InGa2BAs4 (P3m1); MACE-MPA-0 (machine-learned potential); volume per atom 22.8 Å3/atom
NaAgLu2O4 (I-4m2); RPBE; computed lowest direct band-gap energy E_dir 2.474 eV